First-principles data

Q: What does PBE+D3 give for Zn$_2$GeSiN$_4$ (space group #7)?
A: The calculated energy band gap is 2.74 eV.

Q: What does PBE+D3(BJ) give for NbSnS$_4$ (niobium tin sulfide) (space group #164)?
A: The calculated energy band gap is 0.00 eV.